| formula | symmetry | case | theory | remark | result |
|---|---|---|---|---|---|
| monoclinic ScInTa2O8 | Cm, No. 8 | - | GGA-PBE | doubtful | hole mass (harmonic mean over directions) 2.318 m_e |
| normal spinel Zn2SnO4 | Fd-3m | N substituting for O, 6.25% N | GGA-PBE | - | lattice constant a 8.761 Å; mean distance from the doped site to its 4 nearest neighbours 2.059 Å; change in volume per atom 0.164 % |
| InAl2N3 | Cmc21 | C substituting for N (3-fold site), 16.7% C | RPBE | - | net spin moment of the cell 1 μB; largest spin moment on one atom 0.529 μB |
| TaSiAs | P4/nmm | (100) surface, 3.5 Å film | GGA-PBE | doubtful: it includes the strain energy of another functional's geometry | surface energy 1.52 J/m² |
| rock-salt yttrium mononitride | Fm-3m, No. 225 | (001)-oriented surface, 9.8 Å thick | GGA-PBE | - | surface energy 0.99 J/m² |
| orthorhombic GaAl2N3 | Cmc21, No. 36 | - | GGA-PBE | - | lattice constant a 3.157 Å; lattice constant b 16.41 Å; lattice constant c 5.097 Å |
| cubic ordered Cd0.75Zn0.25Se | P-43m, No. 215 | gold at the zinc position, 1/4 substitution | GGA-PBE | - | substitution energy 2.14 eV |
| hexagonal TaWN2 | P-6m2, No. 187 | (11-20)-oriented surface, 4.3 Å thick | r²SCAN | - | work function 4.03 eV |
| monoclinic Ga3Al3P2As4 | Cm, No. 8 | mercury at the aluminum position (next to 4 As), 11.1% Hg-doped | GGA-PBE | - | lattice constant a 13.32 Å; lattice constant b 3.997 Å; lattice constant c 11.43 Å; mean distance from the doped site to its 4 nearest neighbours 2.616 Å; change in volume per atom 1.163 % |
| hexagonal ordered Hf0.5Ti0.5B2 | P6/mmm, No. 191 | neutral vacant boron site, periodic cell with 24 atoms | r²SCAN | - | mean outward shift of the defect site's first shell of neighbours 0.036 Å; largest shift of a host atom 0.038 Å |
| As2Se3 | - | neutral Se vacancy (site 1 of 2) in a sheet, 30-atom cell | GGA-PBE | - | ionization energy 5.10 eV |
| Ir2Si3 | P-3m1 | Ga substituting for Si (6-fold site), 1 in 18 | GGA-PBE | - | lattice constant a 4.058 Å; lattice constant c 5.227 Å; mean distance from the doped site to its 6 nearest neighbours 2.584 Å; change in volume per atom 0.504 % |
| W3MoSe4Te4 | Pmm2 | - | PBE+D3(BJ) | - | lattice constant a 3.388 Å; lattice constant b 13.36 Å; lattice constant c 5.854 Å |
| hexagonal rhenium diboride | P63/mmc, No. 194 | (10-10)-oriented surface, 10.0 Å thick | GGA-PBE | - | density of states within about 0.2 eV of the Fermi level 0.269 states/eV per atom |
| gamma-germanium(IV) nitride | Fd-3m, No. 227 | carbon at the nitrogen position, 1/16 substitution | GGA-PBEsol | - | lattice constant a 8.259 Å; mean distance from the doped site to its 4 nearest neighbours 1.988 Å; change in volume per atom 0.954 % |
| FeAl | Pm-3m | (110) surface, 10.2 Å film | GGA-PBEsol | - | density of states within about 0.2 eV of the Fermi level 1.035 states/eV per atom; spin polarisation near the Fermi level -49.61 %; largest spin moment on one atom 2.051 μB |